Computed values

Task: estimate the HSE result for the (100) facet of La3Ni7Cu2 (space group C2/m) (8.2-Å-thick slab).
Answer: electron work function 3.27 eV

Q: What does GGA-PBEsol give for the (100) facet of Ni6SbTe2 (space group I4mm) (7.5-Å-thick slab)?
A: The electron work function is 4.59 eV.

Q: What does HISS give for the (110) facet of Y2ZnAl (space group Fm-3m) (7.5-Å-thick slab)?
A: The electron work function is 3.79 eV.

Task: estimate the GGA-PBEsol result for the (010) facet of NiCu5Al6 (space group Cmmm) (18.5-Å-thick slab) (remark: doubtful: the k-mesh, or the interpolation on it, may be too coarse).
Answer: electron work function 4.63 eV

Task: estimate the GGA-PBEsol result for the (110) facet of V5W4Cr (space group P4/mmm) (8.5-Å-thick slab).
Answer: electron work function 4.87 eV

Q: What does r²SCAN give for the (100) facet of CuClI (space group P-1) (8.1-Å-thick slab)?
A: The electron work function is 6.40 eV.

Task: estimate the r2SCAN+SOC result for the (10-10) surface of TaAu5 (space group P-62m) (4.3 Å film).
Answer: electron work function 5.18 eV

Q: What does r²SCAN give for the (110) facet of CoAu5 (space group P4/mmm) (8.1-Å-thick slab)?
A: The electron work function is 4.97 eV.

Task: estimate the BEEF-vdW result for the (100) facet of TiMnSb (space group Pnma) (13.4-Å-thick slab) (remark: doubtful).
Answer: electron work function 3.83 eV

Task: estimate the r2SCAN+rVV10 result for the (010) facet of MgZrNi2 (space group Amm2) (6.7-Å-thick slab).
Answer: electron work function 3.72 eV

Q: What does HSEsol give for the (010) facet of Pd5Au4Ag2 (space group P-1) (4.8-Å-thick slab)?
A: The electron work function is 5.23 eV.

Q: What does GGA-PBEsol give for the (10-11) facet of Co2Al3 (space group R-3m) (9.4-Å-thick slab)?
A: The electron work function is 4.42 eV.

Task: estimate the r²SCAN result for the (110) facet of MgY2 (space group P4/mmm) (7.8-Å-thick slab).
Answer: electron work function 3.21 eV

Q: What does BEEF-vdW give for the (0001) facet of CoAl3 (space group P63/mmc) (11.2-Å-thick slab)?
A: The electron work function is 3.99 eV.

Task: estimate the HSE12 result for the (100) facet of Hf2PdGe2 (space group P4/mbm) (9.8-Å-thick slab).
Answer: electron work function 3.54 eV

Task: estimate the HSE result for the (110) facet of Ti4CoPd (space group P4/mmm) (8.5-Å-thick slab) (remark: doubtful).
Answer: electron work function 3.84 eV

Task: estimate the SG4 result for the (111) facet of Ti3Ga (space group Pm-3m) (9.2-Å-thick slab).
Answer: electron work function 4.25 eV

Task: estimate the r²SCAN result for the (001) facet of BaPdSn (space group P213) (7.1-Å-thick slab).
Answer: electron work function 3.26 eV

Q: What does HISS give for the (001) facet of YZr4N4 (space group I4/m) (9.1-Å-thick slab)?
A: The electron work function is 2.25 eV.

Task: estimate the r²SCAN result for the (100) surface of CaRh2GaSi (space group P4/nmm) (6.2 Å film).
Answer: electron work function 4.17 eV

Q: What does HSE give for the (110) facet of TiNbVIr (space group F-43m) (8.7-Å-thick slab)?
A: The electron work function is 4.51 eV.

Task: estimate the r²SCAN result for the (010) facet of TaNbNi2Al4 (space group Cm) (5.6-Å-thick slab).
Answer: electron work function 4.36 eV

Q: What does GGA-PBEsol give for the (110) facet of Sc2RhZn (space group P4/mmm) (9.1-Å-thick slab)?
A: The electron work function is 3.78 eV.

Task: estimate the BEEF-vdW result for the (10-10) facet of CuIn6Sb2 (space group P-62m) (13.6-Å-thick slab).
Answer: electron work function 4.21 eV

Task: estimate the GAM result for a sheet of HfTe2 (hafnium(IV) telluride) (space group R-3m) (3 layers thick) (remark: doubtful).
Answer: electron work function 4.57 eV

Task: estimate the HSEsol result for the (110) surface of Ti3Sn (space group Cmcm) (15.0 Å film).
Answer: electron work function 4.65 eV

Q: What does v2-sregTM give for a (110) film of MgScRhPd (≈11 Å thick, Mg → Li substitution at the outermost Mg sites)?
A: The electron work function is 4.01 eV.

Q: What does DFT-LDA give for the (100) facet of Pb5S3SeTe (space group Imm2) (6.4-Å-thick slab) (remark: doubtful)?
A: The electron work function is 4.58 eV.

Q: What does GGA-PBEsol give for Ta substituting for Ti in a sheet of TiS2 (25% Ta)?
A: The electron work function is 5.53 eV.

Q: What does r²SCAN give for the (001) surface of CeRu4Sn6 (space group I-42m) (14.6 Å film)?
A: The electron work function is 4.74 eV.

Q: What does DFT-LDA give for the (010) facet of Ca2Ir2InSn3 (space group Cm) (10.8-Å-thick slab)?
A: The electron work function is 3.85 eV.

Q: What does r2SCAN+rVV10 give for the (001) facet of Ni2Cu (space group C2/c) (10.1-Å-thick slab)?
A: The electron work function is 4.96 eV.